Calculated properties

r²SCAN ΔSCF on r²SCAN+rVV10 geometries predicts that a surface Mg atom (bonded to 5 O, and to N of the adsorbate; 0.2 Å above the adsorbate-free surface's top heavy atom; one of 3 alike) beside intact adsorbed Sn(NMe2)4 on bare MgO(100) (coverage 0.71 per nm²) (remark: its lab check passed, but had no case like this; its calibration, in a metal, may not carry over) has a Mg 2p3/2 BE (vs. E$_{vac}$ of the adsorbate-free surface, one-point calibration to experiment) of 53.50 eV.